Simulation summary

When LaSc2Y6 (P-62m) is calculated with r²SCAN, the La 5d orbital occupancy per atom is 2.6, the band center ε_5d − EF of occupied La states is -1.16 eV, the La 4f orbital occupancy per atom is 0.1, the band center ε_4f − EF of occupied La states is -0.67 eV, the Y 4d orbital occupancy per atom is 2.1 and the band center ε_4d − EF of occupied Y states is -0.94 eV. We ran r²SCAN+U on Cl2F4Rb2W (C2/m) and found that its avg. Bader vol. (Rb) is 26.7 Å3, its avg. Bader vol. (W) is 11.8 Å3, its avg. Bader vol. (Cl) is 31.7 Å3 and its avg. Bader vol. (F) is 16.8 Å3. When Pd14CuBi (Amm2) is calculated with r²SCAN, the net magnetic moment μ is 0.16 μB/atom. We ran r²SCAN on O3PRb (P2_1/c) and found that its elastic stiffness C11 is 42.5 GPa, its elastic stiffness C12 is 15.8 GPa, its elastic stiffness C13 is 21.0 GPa, its elastic stiffness C22 is 66.1 GPa, its elastic stiffness C23 is 19.9 GPa and its elastic stiffness C33 is 47.1 GPa. We ran r²SCAN on LiScNiPb (F-43m) and found that its electron effective mass for density of states calculations is 5.1 m_0, its CB effective density of states at 300 K is 2.9e+20 cm⁻³, its splitting between the lowest and second-lowest conduction bands is 1.40 eV, its mh* is 0.38 m_0, its DOS effective mass m*_DOS (holes) is 2.3 m_0 and its NV (300 K) is 8.5e+19 cm⁻³. We ran r²SCAN+U on F6FeSn (P-1) and found that its Fe 3d orbital occupancy per atom is 6.1, its occupied Fe 3d band center relative to the valence band maximum is -3.30 eV, its Sn 5s orbital occupancy per atom is 0.5, its occupied Sn 5s band center relative to the valence band maximum is -9.34 eV, its Sn 5p orbital occupancy per atom is 0.6 and its occupied Sn 5p band center relative to the valence band maximum is -6.85 eV. We ran r²SCAN on Al3Co2Zn (P4/mmm) and found that its compression modulus is 141 GPa. We ran r²SCAN on Cu3Ge4RuSr2 (P-4m2) and found that its compression modulus is 85 GPa. When CaMgY (P4/nmm) is calculated with r²SCAN, the ΔHf is -0.05 eV atom⁻¹. When ordered Mg0.5Zn1.5Ag (C2/m) is calculated with r²SCAN, the shortest Zn–Zn distance is 2.68 Å, the first-neighbor distance r(Ag–Zn) is 2.70 Å and the first-neighbor distance r(Mg–Ag) is 2.76 Å. When ordered SnSe0.75S0.25 (P2/c) is calculated with r²SCAN+rVV10, the ΔHf is -0.43 eV atom⁻¹. When AuCCs5O5 (Pmm2) is calculated with r²SCAN+rVV10, the electron effective mass me* along the b direction is 0.92 m_0, the electron effective mass along [100] is 1.1 m_0 and the effective electron mass in the c direction is 3.0 m_0.